First-principles data

With HISS, we obtain for AsNSr6 (space group C2/m, No. 12) a D(E) averaged from about 0.2 eV below to about 0.2 eV above EF of 0.641 states/eV per atom. With GGA-PBEsol, we obtain for O2PdRh (space group R-3m, No. 166) a D(E) averaged from about 0.2 eV below to about 0.2 eV above EF of 0.164 states/eV per atom, a Fermi velocity averaged over the Fermi surface of 5.355 10⁵ m/s, a Drude plasma frequency for light polarized in the basal plane of 4.036 eV, a ħω_p,c of 0.356 eV, a direction-averaged ρλ of 25.40 10⁻¹⁶ Ω m² and a (ρλ)_ab of 17.00 10⁻¹⁶ Ω m². With GGA-PBEsol, we obtain for MgPd3Pt2 (space group P-3m1, No. 164) a D(E) averaged from about 0.2 eV below to about 0.2 eV above EF of 0.859 states/eV per atom, a second-order elastic constant C11 of 299.9 GPa, a second-order elastic constant C12 of 164.6 GPa, a second-order elastic constant C13 of 102.3 GPa, a second-order elastic constant C33 of 373.6 GPa and a second-order elastic constant C44 of 32.02 GPa. Calculations on PdV2 (space group P4/nmm, No. 129) (under 4 GPa pressure) with SCAN yield a D(E) averaged from about 0.2 eV below to about 0.2 eV above EF of 0.854 states/eV per atom. With r²SCAN+SOC, we obtain for MnP-type PdSi (space group Pnma) (-2% biaxial strain in the (001) plane) a D(E) averaged from about 0.2 eV below to about 0.2 eV above EF of 0.268 states/eV per atom, a strain energy of 8.557 meV/atom and a mean in-plane normal stress in the tension-positive convention of -4.714 GPa. With DFT-LDA, we obtain for AgAlZr (space group P-6m2, No. 187) (+1.5% axial strain in the [0001] direction) a D(E) averaged from about 0.2 eV below to about 0.2 eV above EF of 0.680 states/eV per atom and a Fermi velocity averaged over the Fermi surface of 3.694 10⁵ m/s. With DFT-LDA, we obtain for CoNi2Pd (space group P4/mmm, No. 123) a D(E) averaged from about 0.2 eV below to about 0.2 eV above EF of 1.485 states/eV per atom, a Fermi velocity averaged over the Fermi surface of 2.464 10⁵ m/s, a spin polarization near the Fermi level of -75.67 % and a largest single-site spin moment (m_max) of 1.711 μB. With DFT-LDA, we obtain for MoN2Ti (space group Amm2, No. 38) a D(E) averaged from about 0.2 eV below to about 0.2 eV above EF of 0.286 states/eV per atom. Calculations on GeSbZr (space group P4/nmm, No. 129) with OFR2 yield a D(E) averaged from about 0.2 eV below to about 0.2 eV above EF of 0.332 states/eV per atom. With OFR2, we obtain for Sc3ZrO (space group Pm-3m) (on the lattice of Y3ZrO) a D(E) averaged from about 0.2 eV below to about 0.2 eV above EF of 1.854 states/eV per atom. Calculations on Ge2LaPdSi (space group I4mm, No. 107) ((100) biaxial strain, ε∥ = +2%, ε⊥ = 0) with HSE yield a D(E) averaged from about 0.2 eV below to about 0.2 eV above EF of 0.218 states/eV per atom and a mean in-plane normal stress in the tension-positive convention of 4.240 GPa. With HSE, we obtain for C2MoSiTa2 (space group I4mm, No. 107) a D(E) averaged from about 0.2 eV below to about 0.2 eV above EF of 0.379 states/eV per atom. With GGA-PBEsol, we obtain for GaInMgSc (space group Pmmm, No. 47) a D(E) averaged from about 0.2 eV below to about 0.2 eV above EF of 0.318 states/eV per atom, a Fermi velocity averaged over the Fermi surface of 7.482 10⁵ m/s, a GH of 49.86 GPa, an isotropic Young's modulus in the Voigt–Reuss–Hill (VRH) scheme of 120.4 GPa, an unscreened plasma energy averaged over polarisation directions of 5.092 eV and a direction-averaged ρλ of 15.47 10⁻¹⁶ Ω m². With GGA-PBEsol, we obtain for CdCs2F6Rb (space group C2/m, No. 12) a D(E) averaged from about 0.2 eV below to about 0.2 eV above EF of 0.874 states/eV per atom. With WC, we obtain for As2Ga3P2Sb (space group P3m1, No. 156) (under 4 GPa pressure) a D(E) averaged from about 0.2 eV below to about 0.2 eV above EF of 0.294 states/eV per atom. Calculations on CuIrMg4Sn2 (space group P-6m2, No. 187) with HSE yield a D(E) averaged from about 0.2 eV below to about 0.2 eV above EF of 0.204 states/eV per atom. With r²SCAN+rVV10+SOC, we obtain for BaMgCu2 (space group R-3m) (on the lattice of BaMgAu2) a D(E) averaged from about 0.2 eV below to about 0.2 eV above EF of 0.543 states/eV per atom and a Fermi velocity averaged over the Fermi surface of 5.599 10⁵ m/s. With HISS, we obtain for Hf2Mn3Ga (space group R-3m) a D(E) averaged from about 0.2 eV below to about 0.2 eV above EF of 0.450 states/eV per atom, a GH of 79.59 GPa, an isotropic Young's modulus in the Voigt–Reuss–Hill (VRH) scheme of 205.1 GPa, a second-order elastic constant C11 of 301.3 GPa, a second-order elastic constant C12 of 177.5 GPa and a second-order elastic constant C13 of 73.54 GPa. With HSE, we obtain for BaTcN3 (space group Cmcm) a D(E) averaged from about 0.2 eV below to about 0.2 eV above EF of 0.262 states/eV per atom. Calculations on tetragonal germanium phosphide with SCAN yield a D(E) averaged from about 0.2 eV below to about 0.2 eV above EF of 0.196 states/eV per atom and a Fermi velocity averaged over the Fermi surface of 15.45 10⁵ m/s. Calculations on AuMgPtSc (space group P4mm, No. 99) with DFT-LDA yield a D(E) averaged from about 0.2 eV below to about 0.2 eV above EF of 0.445 states/eV per atom and a Fermi velocity averaged over the Fermi surface of 6.795 10⁵ m/s. Calculations on iridium monoboride (IrB) (space group P-6m2, No. 187) with optB88-vdW yield a D(E) averaged from about 0.2 eV below to about 0.2 eV above EF of 0.420 states/eV per atom, a Fermi velocity averaged over the Fermi surface of 4.231 10⁵ m/s and a relative total energy (P4/nmm phase taken as zero) of -13.83 meV/atom. With vdW-DF3-opt2, we obtain for AuHfMg2 (space group F-43m, No. 216) a D(E) averaged from about 0.2 eV below to about 0.2 eV above EF of 0.461 states/eV per atom, a GH of 36.32 GPa, an isotropic Young's modulus in the Voigt–Reuss–Hill (VRH) scheme of 96.23 GPa, a second-order elastic constant C11 of 111.6 GPa, a second-order elastic constant C12 of 81.38 GPa and a second-order elastic constant C44 of 64.41 GPa. With v2-sregTM, we obtain for SSe3TaW (space group P3m1, No. 156) a D(E) averaged from about 0.2 eV below to about 0.2 eV above EF of 0.450 states/eV per atom.